Simulation summary

| Compound | Case | Method | Remark | E_form per atom (vs. bulk metal) [eV] | per-atom atomisation energy of the adsorbed cluster into gas-phase atoms, leaving the clean slab [eV] | Energy cost of dividing into two surface-bound clusters with 2 and 2 atoms [eV] |
|---|---|---|---|---|---|---|
| Ta_4 on Si(111) terminated with 1 ML CH3, counted as one CH3 per top Si atom | lowest form found, unreacted with the surface | rev-vdW-DF2 | the same calculation in r2SCAN+rVV10 missed its lab check; rests on an intact structure that is metastable against reacting with the surface | 3.70 | 4.55 | 7.36 |